Calculations on a (110)-oriented cubic Cs2YAgF6 surface [Fm-3m] (d_slab = 10.0 Å) with r²SCAN+D3(BJ) (remark: doubtful: it includes the strain energy of another functional's geometry) yield an E_surf of 0.4 J/m2.
With DFT-PBEsol, we obtain for a (010)-oriented orthorhombic CoWP surface [Pnma] (d_slab = 5.6 Å) (remark: doubtful: it includes the strain energy of another functional's geometry) an E_surf of 2.8 J/m2.
With WC, we obtain for a (11-20)-oriented trigonal ordered Hg0.5Cd0.5S0.5Te0.5 surface [P3m1] (d_slab = 6.5 Å) (remark: doubtful: it includes the strain energy of another functional's geometry) an E_surf of 0.3 J/m2.
Calculations on a (010)-oriented orthorhombic AuCuSn8 surface [C222] (d_slab = 17.7 Å) with PBE+rVV10L (remark: doubtful: it includes the strain energy of another functional's geometry) yield an E_surf of 0.5 J/m2.
Calculations on a (110)-oriented zincblende HgTe surface (d_slab = 4.6 Å) with DFT-r2SCAN yield an E_surf of 0.1 J/m2.
With DFT-PBE, we obtain for a (010)-oriented orthorhombic ordered NiGe0.5Si0.5 surface [Pmc21] (d_slab = 17.2 Å) an E_surf of 1.9 J/m2.
With DFT-r2SCAN, we obtain for a (100)-oriented tetragonal InGa2Sb3 surface [I-4m2] (d_slab = 6.6 Å) an E_surf of 0.5 J/m2.
With DFT-PBEsol, we obtain for a (010)-oriented monoclinic NaLaAg2Zn2 surface [Cm] (d_slab = 7.0 Å) an E_surf of 0.9 J/m2.
With revPBE, we obtain for a (11-20)-oriented WC-type MoC surface (d_slab = 8.8 Å) (remark: doubtful: it includes the strain energy of another functional's geometry) an E_surf of 3.2 J/m2.
With DFT-PBEsol, we obtain for the (010) surface of Ru2SnSeS2 [Pc] (6.0 Å film) an E_surf of 1.2 J/m2.
Calculations on a (001)-oriented MnP-type CrP surface [Pnma] (d_slab = 11.8 Å) with WC (remark: doubtful: it includes the strain energy of another functional's geometry) yield an E_surf of 2.6 J/m2.
Calculations on a (110)-oriented tetragonal ordered PdGe0.5Si0.5 surface [P4/mmm] (d_slab = 6.5 Å) with DFT-PBE yield an E_surf of 0.6 J/m2.
With PET-OMAD-S (machine-learned potential), we obtain for the (11-20) surface of Ge3C [P63mc] (9.1 Å film) an E_surf of 0.6 J/m2.
Calculations on a (100)-oriented monoclinic Mg5ZnO6 surface [C2/m] (d_slab = 12.7 Å) with DFT-PBEsol yield an E_surf of 1.0 J/m2.
Calculations on the (100) surface of Pt2Pd3 [C2/m] (8.1 Å film) with MACE-MPA-0 (machine-learned potential) yield an E_surf of 1.7 J/m2.
With SevenNet-0+D3(BJ) (machine-learned potential), we obtain for a (110)-oriented chalcopyrite MgSnP2 surface (d_slab = 4.2 Å) an E_surf of 0.7 J/m2.